DFT results

formula & case & method & remark & result \\
\hline
Si(110) with a monolayer of H (one on each outermost Si atom) & etch step (*Si)(*SiH)2SiH + CF3(g) → (*Si)(*SiH)2Si• + CHF3(g) (CF3• taking H), simulation cell of 1.25 nm² & RPBE//r²SCAN+rVV10 & not checked against measurements & adsorption energy before reaction (negative if bound) 0.10 eV; reaction energy (from the separated reactants to the separated products) -1.20 eV; reaction energy (from the separated reactants to the adsorbed products, before desorption) -1.14 eV; desorption energy of the gaseous product -0.06 eV \\
clean (001) surface of silicon with 2×1 periodicity & reaction AsH2C(CH3)3(g) → AsHC(CH3)3* + H* (dissociative adsorption; AsHC(CH3)3 goes to the Si atom and H to the Ge atom) at the two atoms of one dimer (bare Si and bare Ge), A = 2.36 nm² per surface cell & HSE06-D3(BJ)//r²SCAN+rVV10 & not checked against measurements & adsorption energy before reaction (negative if bound) -1.81 eV; reaction energy (from the separated reactants to the product) -2.32 eV \\
amorphous SiO2 with 4.1 OH per nm² & etch step (*O)Si(OH)3 + HF(g) → *OH + SiF(OH)3(g) (HF breaking the last Si-O back bond; once the site has reacted with 2 H2O), at the Si that starts bonded to O at 1.61, O at 1.61, O at 1.63 and O at 1.65 Å, whose 1.63 Å bond breaks, 1.45 nm² cell & r²SCAN+rVV10 & not checked against measurements; one patch of a glass that a learned potential made; one site of one small amorphous model; the surface is metastable, as it has a lower form & adsorption energy before reaction (negative if bound) -0.70 eV; reaction energy (from the separated reactants to the separated products) 0.25 eV; reaction energy (from the separated reactants to the adsorbed products, before desorption) -0.83 eV; desorption energy of the gaseous product 1.08 eV \\
clean Si(001)-(2×1) with a single substitutional As in the top layer, at the nearest equivalent site not directly bonded to the reaction site & reaction GeH4(g) → GeH3* + H* (dissociative adsorption) at the two atoms of one dimer (bare Si and bare Si), A = 2.36 nm² per surface cell & HSE06-D3(BJ)//r²SCAN+rVV10 & not checked against measurements & adsorption energy before reaction (negative if bound) -0.49 eV; reaction energy (from the separated reactants to the product) -2.53 eV \\
Ge(100)-(2×1), with one H on each dimer atom & reaction Ge-H* + SiMe3(NMe2) → Ge-NMe2* + SiHMe3 (ligand's swap with surface hydrogen), 1.28 nm² cell & rev-vdW-DF2//r²SCAN+rVV10 & not checked against measurements & adsorption energy before reaction (negative if bound) -0.42 eV; reaction energy (from the separated reactants to the separated products) 0.31 eV; reaction energy (from the separated reactants to the adsorbed products, before desorption) 0.05 eV; desorption energy of the gaseous product 0.26 eV \\
β-Si3N4(0001) with 6.0 NH2 and 6.0 NH per nm² & reaction N-H* + SiH2Cl2 → N-SiHCl2* + H2 (first ligand exchange), 1.50 nm² cell & RPBE//r²SCAN+rVV10 & not checked against measurements & adsorption energy before reaction (negative if bound) 0.38 eV \\
clean IrO2(110) surface & etch step Cl2(g) → 2 Cl (each on 1 Ir) (Cl2 breaking its Cl-Cl bond), surface area of 1.20 nm² per cell & rev-vdW-DF2//r²SCAN+rVV10 & not checked against measurements & adsorption energy before reaction (negative if bound) -1.47 eV \\
fluorinated wurtzite ZnO(10-10), with 11.9 F per nm² & ligand transfer F* + GaCl3 → Cl* + GaFCl2, which hands Cl to a top Zn atom (originally bonded to 4 F and 1 O), 1.34 nm² cell & RPBE//r²SCAN+rVV10 & not checked against measurements; the surface is metastable, as it has a lower form & adsorption energy before reaction (negative if bound) 0.72 eV; reaction energy (from the separated reactants to the separated products, in the surface's lowest form found) -0.04 eV \\
H-covered AlN(0001)-(2×2) surface with N adatoms & reaction Al(CH3)3(g) + H* → Al(CH3)2* + CH4(g) (exchange with a surface group; the molecule's C atom bonds to the surface group's H atom, and the rest of the molecule stays on the surface) at a surface N adatom, A = 1.00 nm² per surface cell & r²SCAN+rVV10 & not checked against measurements & adsorption energy before reaction (negative if bound) -1.81 eV; reaction energy (from the separated reactants to the separated products) -1.36 eV; reaction energy (from the separated reactants to the adsorbed products, before desorption) -1.56 eV; desorption energy of the gaseous product 0.20 eV \\
clean β-Ga2O3(010) surface & ligand transfer O* + PCl3 → O-PCl2* + Cl*, which hands Cl to a top Ga atom (originally bonded to 3 O), surface area of 1.37 nm² per cell & RPBE//r²SCAN+rVV10 & not checked against measurements; the surface is metastable, as it has a lower form & adsorption energy before reaction (negative if bound) 0.07 eV; reaction energy (from the separated reactants to the product) -1.94 eV \\
clean SrO-terminated (001) surface of tetragonal SrTiO3 & etch step *Sr + *OH + HF(g) → *Sr-F + H2O(g) (HF turning OH into H2O, with its F going to Sr; once the site has reacted with 1 HF), surface area of 1.21 nm² per cell & r²SCAN+rVV10 & not checked against measurements & adsorption energy before reaction (negative if bound) -1.20 eV; reaction energy (from the separated reactants to the separated products) -0.42 eV; reaction energy (from the separated reactants to the adsorbed products, before desorption) -1.48 eV; desorption energy of the gaseous product 1.06 eV \\
a-InGaZnO4 with 6.9 OH/nm² & reaction O-H* + SiH3(NiPr2) → O-SiH3* + HNiPr2 (first ligand exchange), A = 1.16 nm² per surface cell & ωB97M-V//r²SCAN+rVV10 & not checked against measurements; one patch of a glass that a learned potential made & adsorption energy before reaction (negative if bound) -0.97 eV; reaction energy (from the separated reactants to the separated products) -0.77 eV; reaction energy (from the separated reactants to the separated products, at the best site found) -0.91 eV \\
adsorbate-free monoclinic WO3(001) & reaction SiMe3(NMe2) → SiMe3* + NMe2* (dissociative adsorption), A = 1.08 nm² per surface cell & r²SCAN+rVV10 & not checked against measurements & adsorption energy before reaction (negative if bound) -0.96 eV \\
H-terminated GaP(001)-(2×2) & reaction AsH3(g) + H* → AsH2* + H2(g) (exchange with a surface group; the molecule's H atom bonds to the surface group's H atom, and the rest of the molecule stays on the surface) at a surface P atom, each dimer carrying one hydrogen atom, supercell area 1.18 nm² & ωB97M-V//r²SCAN+rVV10 & not checked against measurements & adsorption energy before reaction (negative if bound) -0.33 eV; reaction energy (from the separated reactants to the separated products) 0.56 eV; reaction energy (from the separated reactants to the adsorbed products, before desorption) 0.50 eV; desorption energy of the gaseous product 0.06 eV \\
HfF4 in the amorphous phase & ligand transfer F* + HCl → Cl* + HF, which hands Cl to a top Hf atom (originally bonded to 6 F), surface area of 1.39 nm² per cell & ωB97M-V//r²SCAN+rVV10 & not checked against measurements; one site of one small amorphous model & adsorption energy before reaction (negative if bound) -0.51 eV; reaction energy (from the separated reactants to the separated products) 0.17 eV; reaction energy (from the separated reactants to the adsorbed products, before desorption) -0.41 eV; desorption energy of the gaseous product 0.58 eV \\
H-covered 4H-SiC(0001) & reaction SiHCl(g) + H* → SiH2Cl* (insertion in a surface bond) at a surface Si atom, 0.98 nm² cell & ωB97M-V//r²SCAN+rVV10 with a CCSD(T) cluster correction & not checked against measurements & adsorption energy before reaction (negative if bound) -0.32 eV; reaction energy (from the separated reactants to the product) -1.91 eV \\
SnO2 (rutile, P4₂/mnm, clean (110) surface) & ligand transfer O* + SO2Cl2 → O-SO2Cl* + Cl*, which hands Cl to a top Sn atom (originally bonded to 5 O), surface area of 1.29 nm² per cell & HSE06-D3(BJ)//r²SCAN+rVV10 & not checked against measurements; sensitive to the slab's thickness & adsorption energy before reaction (negative if bound) -1.27 eV; reaction energy (from the separated reactants to the product) -2.68 eV; reaction energy (from the separated reactants to the product, at the best site found) -3.23 eV \\
a-HfO2 with 6.7 OH/nm² & reaction O-H* + Hf(NMe2)4 → O-Hf(NMe2)3* + HNMe2 (first ligand exchange), A = 1.19 nm² per surface cell & ωB97M-V//r²SCAN+rVV10 & not checked against measurements; one patch of a glass that a learned potential made & adsorption energy before reaction (negative if bound) -2.24 eV; reaction energy (from the separated reactants to the separated products) -2.20 eV; reaction energy (from the separated reactants to the separated products, at the best site found) -2.52 eV; reaction energy (from the separated reactants to the adsorbed products, before desorption) -3.37 eV; desorption energy of the gaseous product 1.17 eV \\
bare Mo(110) & reaction BH3 → BH2* + H* (dissociative adsorption), 1.12 nm² cell & rev-vdW-DF2//r²SCAN+rVV10 & not checked against measurements & adsorption energy before reaction (negative if bound) -2.97 eV; reaction energy (from the separated reactants to the product) -2.88 eV; reaction energy (from the separated reactants to the product, at the best site found) -3.18 eV \\
adsorbate-free α-MoO3(010) & ligand transfer O* + SF4 → O-SF3* + F*, which hands F to a top Mo atom (originally bonded to 6 O), surface area of 1.29 nm² per cell & RPBE//r²SCAN+rVV10 & not checked against measurements; the slab may be too thin & adsorption energy before reaction (negative if bound) 0.31 eV; reaction energy (from the separated reactants to the product) 1.24 eV; reaction energy (from the separated reactants to the product, at the best site found) 0.98 eV \\
LaF3(0001) slab & ligand transfer F* + Hhfac → hfac* + HF, which hands hfac to a top La atom (originally bonded to 9 F), surface area of 1.33 nm² per cell & ωB97M-V//r²SCAN+rVV10 & not checked against measurements & adsorption energy before reaction (negative if bound) -1.27 eV; reaction energy (from the separated reactants to the separated products) -0.43 eV; reaction energy (from the separated reactants to the adsorbed products, before desorption) -0.43 eV \\
hydroxylated α-Al2O3(1-102), with 4.1 terminal OH and 4.1 bridging OH per nm² & reaction O-H* + HfCl4 → O-HfCl3* + HCl (first ligand exchange), 1.22 nm² cell & rev-vdW-DF2//r²SCAN+rVV10 & not checked against measurements & adsorption energy before reaction (negative if bound) -2.52 eV; reaction energy (from the separated reactants to the separated products) -1.58 eV; reaction energy (from the separated reactants to the separated products, at the best site found) -1.59 eV; reaction energy (from the separated reactants to the adsorbed products, before desorption) -1.84 eV; desorption energy of the gaseous product 0.26 eV \\